the (111) generalized stacking fault at the midpoint of the 1/6[112̄] shear in an fcc Au₀.₉₁₇In₀.₀₈₃ random solid solution (without segregation) was studied in PBEsol on r²SCAN geometries (remark: not checked against measurements), where its γ_GSF equals 60.4 mJ/m². the midpoint of the slip by 1/6[11-2] on (111) in a random fcc Cu0.833Ni0.167 alloy (without segregation) was studied in PBEsol on r²SCAN geometries (remark: not checked against measurements), where its γ_GSF equals 216 mJ/m².